First-principles data

Y3AuO6 (space group P-1)
functional: r2SCAN meta-GGA
phonon free energy Fph(50 K): 60 meV atom⁻¹
phonon free energy Fph(100 K): 59 meV atom⁻¹
phonon free energy Fph(200 K): 49 meV atom⁻¹
phonon free energy Fph(298 K): 31 meV atom⁻¹
phonon free energy Fph(600 K): -60 meV atom⁻¹
phonon free energy Fph(1000 K): -237 meV atom⁻¹

Cu3MnSe2S2 (space group C2, #5)
functional: r2SCAN meta-GGA
phonon free energy Fph(50 K): 31 meV atom⁻¹
phonon free energy Fph(100 K): 26 meV atom⁻¹
phonon free energy Fph(200 K): 5 meV atom⁻¹
phonon free energy Fph(298 K): -27 meV atom⁻¹
phonon free energy Fph(600 K): -167 meV atom⁻¹
phonon free energy Fph(1000 K): -412 meV atom⁻¹

Ag2CdGeTe2Se2 (space group C2)
functional: r2SCAN+rVV10
phonon free energy Fph(50 K): 20 meV atom⁻¹
phonon free energy Fph(100 K): 11 meV atom⁻¹
phonon free energy Fph(200 K): -19 meV atom⁻¹
phonon free energy Fph(298 K): -61 meV atom⁻¹
phonon free energy Fph(600 K): -234 meV atom⁻¹
phonon free energy Fph(1000 K): -522 meV atom⁻¹

ZnMnTe2 (space group P-4m2, #115)
functional: r2SCAN+rVV10
phonon free energy Fph(50 K): 22 meV atom⁻¹
phonon free energy Fph(100 K): 15 meV atom⁻¹
phonon free energy Fph(200 K): -11 meV atom⁻¹
phonon free energy Fph(298 K): -49 meV atom⁻¹
phonon free energy Fph(600 K): -210 meV atom⁻¹
phonon free energy Fph(1000 K): -483 meV atom⁻¹

rhodium triphosphide (RhP3) (space group Im-3, #204)
functional: r2SCAN meta-GGA
phonon free energy Fph(50 K): 58 meV atom⁻¹
phonon free energy Fph(100 K): 57 meV atom⁻¹
phonon free energy Fph(200 K): 50 meV atom⁻¹
phonon free energy Fph(298 K): 34 meV atom⁻¹
phonon free energy Fph(600 K): -52 meV atom⁻¹
phonon free energy Fph(1000 K): -222 meV atom⁻¹

MgZrN2 (space group R-3m, #166)
functional: r2SCAN meta-GGA
phonon free energy Fph(50 K): 68 meV atom⁻¹
phonon free energy Fph(100 K): 67 meV atom⁻¹
phonon free energy Fph(200 K): 61 meV atom⁻¹
phonon free energy Fph(298 K): 47 meV atom⁻¹
phonon free energy Fph(600 K): -31 meV atom⁻¹
phonon free energy Fph(1000 K): -191 meV atom⁻¹

Ca2BiH (space group P4/nmm, #129)
functional: r2SCAN meta-GGA
phonon free energy Fph(50 K): 55 meV atom⁻¹
phonon free energy Fph(100 K): 50 meV atom⁻¹
phonon free energy Fph(200 K): 32 meV atom⁻¹
phonon free energy Fph(298 K): 4 meV atom⁻¹
phonon free energy Fph(600 K): -118 meV atom⁻¹
phonon free energy Fph(1000 K): -336 meV atom⁻¹

Li2(BF4)F (space group I4_1/amd, #141)
functional: r2SCAN meta-GGA
phonon free energy Fph(50 K): 76 meV atom⁻¹
phonon free energy Fph(100 K): 74 meV atom⁻¹
phonon free energy Fph(200 K): 65 meV atom⁻¹
phonon free energy Fph(298 K): 48 meV atom⁻¹
phonon free energy Fph(600 K): -38 meV atom⁻¹
phonon free energy Fph(1000 K): -206 meV atom⁻¹